Q: What does r²SCAN+rVV10 give for a surface Si atom (bonded to 3 Si and 4 Ti, and to C of the adsorbate; level with the adsorbate-free surface's top heavy atom) beside intact adsorbed HCHO on bare C54-TiSi2(001) (coverage 0.64 per nm²) (remark: the thin slab distorts; the surface is metastable, as it has a lower form)?
A: The shortest Si–Si bond is 2.54 angstrom, the maximum Si–Si bond length is 2.59 angstrom, the d_min(Si–Ti) is 2.63 angstrom, the d_max(Si–Ti) is 2.96 angstrom and the d(Si–C_ads) is 1.96 angstrom.